Task: estimate the DFT (PBEsol) result for the (010) face of potassium tetrafluoromanganate(III) (KMnF$_{4}$) [P2$_{1}$/c, monoclinic] (11.5-Å-thick slab).
Answer: IP 5.14 eV

Q: What does hybrid DFT (HSE06) give for a 2D form of HfPt$_{4}$S$_{2}$Se$_{8}$?
A: The IP is 5.85 eV.

Task: estimate the hybrid DFT (HSE06) result for an InGa$_{3}$AlP$_{5}$(100) slab [Imm2, orthorhombic] (3.9-Å-thick slab).
Answer: IP 5.88 eV

Task: estimate the rev-vdW-DF2 result for a 2D form of WMo$_{2}$Se$_{6}$ [Cm, monoclinic] (layer number N = 1).
Answer: IP 5.47 eV